DFT results

The recoil ejection of HBr from the surface of (-111) facet of monoclinic HfO2 with an added HBr loading of 6.9 per nm² on the formerly bare surface (kick to the intact HBr along +normal (outward), no covalent anchoring, Br topmost atom, cell area 1.31 nm², 0 K) was studied in r2SCAN molecular dynamics (remark: not checked against measurements), where its threshold recoil energy equals 0.301 eV and its ratio of the threshold recoil energy to the frozen-atom removal energy equals 0.83.